Calculations on a neutral Si vacancy (site 6 of 13) in Sn3Si13 (Cm) (48-atom cell, Si-rich) with DFT (r2SCAN) yield an energy of formation of 1.48 eV.

With GAM, we obtain for neutral V_In (site 6 of 7) in GaIn7Se6Te2 (P3m1) (pure-element reservoirs, 48-atom supercell) (remark: doubtful: it includes the strain energy of another functional's geometry) an energy of formation of 1.74 eV.

Calculations on neutral V_Ti (site 2 of 3) in C4SiTa4Ti3 (P3m1) (pure-element reservoirs, 48-atom supercell) with DFT (PBEsol) yield an energy of formation of 4.83 eV.

With DFT (PBEsol), we obtain for neutral V_As in Al3AsGaP3 (Pm) (pure-element reservoirs, 32-atom supercell) an energy of formation of 3.38 eV.

With DFT (r2SCAN), we obtain for neutral H_i in Al12NiRu (Amm2) (pure-element reservoirs, 28-atom supercell) an energy of formation of 0.79 eV.

Calculations on a neutral Y-on-Bi antisite in half-Heusler YPdBi (F-43m) (24-atom cell, from the pure elements) with DFT (r2SCAN) yield an energy of formation of 2.88 eV.

With SevenNet-l3i5 (machine-learned potential), we obtain for a neutral Zr vacancy in Hf2Zr3Sb3 (P63/mcm) (32-atom cell, from the pure elements) an energy of formation of 1.25 eV.

Calculations on neutral V_O (site 4 of 5) in NbO14TaY6 (C2/m) (pure-element reservoirs, 44-atom supercell) with DFT (r2SCAN) yield an energy of formation of 7.13 eV.

Calculations on a neutral Mg vacancy in MgAu5Cu4 (P4/mmm) (40-atom cell, from the pure elements) with r2SCAN+SOC (remark: doubtful: it includes the strain energy of another functional's geometry) yield an energy of formation of 2.01 eV.

With hybrid DFT (HSE06), we obtain for neutral V_O (site 4 of 6) in O6Sc3Zr (P21/m) (pure-element reservoirs, 40-atom supercell) (remark: doubtful: it includes the strain energy of another functional's geometry) an energy of formation of 6.08 eV.

With hybrid DFT (HSE06), we obtain for a neutral Ag vacancy (site 1 of 2) in Ag2CuAlSe4 (I-4) (32-atom cell, from the pure elements) (remark: doubtful: it includes the strain energy of another functional's geometry) an energy of formation of 1.66 eV.

Calculations on a neutral Sn vacancy in WMoSn (I4/mmm) (30-atom cell, from the pure elements) with DFT (PBEsol) yield an energy of formation of 2.40 eV.

With N12, we obtain for neutral V_Hf in HfNb2Sn2Zr (I4mm) (pure-element reservoirs, 30-atom supercell) (remark: doubtful: it includes the strain energy of another functional's geometry) an energy of formation of 3.30 eV.

With DFT (PBEsol), we obtain for a neutral Nb vacancy in TaNbMo2C3 (R3m) (28-atom cell, from the pure elements) an energy of formation of 4.49 eV.

Calculations on neutral In_i in AsGa4In2N5 (P3) (pure-element reservoirs, 36-atom supercell) with DFT (r2SCAN) yield an energy of formation of 7.78 eV.

Calculations on neutral Pd_i in AgO8Pd6Y (Pm-3) (pure-element reservoirs, 32-atom supercell) with DFT (r2SCAN) yield an energy of formation of 3.41 eV.

With DFT (PBEsol), we obtain for neutral In_i in Cl6InNiRb (P312) (pure-element reservoirs, 27-atom supercell) an energy of formation of 0.54 eV.

With DFT (r2SCAN), we obtain for a neutral Ca interstitial in CaZn4Si3 (P4/mmm) (32-atom cell, from the pure elements) an energy of formation of 1.06 eV.

Calculations on a neutral vanadium-on-niobium antisite defect in Ga2NbV2 (P4/mbm) (pure-element reservoirs, 30-atom supercell) with DFT (LDA) (remark: doubtful: it includes the strain energy of another functional's geometry) yield an energy of formation of 0.60 eV.

With PET-OMat-S (machine-learned potential), we obtain for neutral V_Ag in AgAs2AuBa2 (P-6m2) (pure-element reservoirs, 24-atom supercell) an energy of formation of 0.46 eV.

Calculations on neutral Al_As in AlAs (aluminium arsenide) (Al-rich limit, 32-atom supercell) with SevenNet-l3i5 (machine-learned potential) yield an energy of formation of 1.84 eV.

With r2SCAN+SOC, we obtain for neutral V_Te in GePtTe (P213) (pure-element reservoirs, 24-atom supercell) (remark: doubtful: it includes the strain energy of another functional's geometry) an energy of formation of 2.43 eV.

Calculations on neutral Y_Te (site 1 of 2) in Bi3SiTe4Y8 (R-3m) (pure-element reservoirs, 32-atom supercell) with DFT (PBEsol) yield an energy of formation of 4.65 eV.

Calculations on a neutral Pt vacancy (8-fold site) in LaPt4Ni (P-31m) (36-atom cell, from the pure elements) with DFT (r2SCAN) yield an energy of formation of 2.25 eV.

Calculations on neutral Ag_Cu in AgAu4Cu2 (Pbam) (pure-element reservoirs, 28-atom supercell) with hybrid DFT (HSE06) (remark: doubtful: it includes the strain energy of another functional's geometry) yield an energy of formation of 0.36 eV.

With PET-MAD-S 1.6 (machine-learned potential), we obtain for neutral V_Ba (next to 7 Ba and 1 Sr) in Ba8CaSr2 (P-1) (pure-element reservoirs, 33-atom supercell) an energy of formation of 0.76 eV.

Calculations on neutral V_Zn (site 1 of 6) in SeTe5Zn6 (Pm) (pure-element reservoirs, 24-atom supercell) with DFT (r2SCAN) yield an energy of formation of 2.71 eV.

With DFT (PBEsol), we obtain for neutral V_P (site 1 of 2) in P3Rb2 (Fmmm) (P-rich limit, 30-atom supercell) an energy of formation of 1.22 eV.

With DFT (r2SCAN), we obtain for a neutral O interstitial in Ta13W3 (Amm2) (32-atom cell, Ta-rich) an energy of formation of -3.96 eV.

With DFT (PBEsol), we obtain for neutral V_Zr (site 2 of 2) in AlPd3Zn2Zr3 (Amm2) (pure-element reservoirs, 27-atom supercell) (remark: doubtful: it relaxed to a cell whose proportions differ from the given one's by over 8%) an energy of formation of 3.13 eV.

With SevenNet-l3i5 (machine-learned potential), we obtain for neutral V_O (next to 6 La) in La3LuO9Y2 (P3m1) (pure-element reservoirs, 45-atom supercell) an energy of formation of 6.65 eV.

Calculations on neutral V_Te (6-fold site) in BaCaMgTe3 (Cmcm) (pure-element reservoirs, 36-atom supercell) with hybrid DFT (HSE06) yield an energy of formation of 3.72 eV.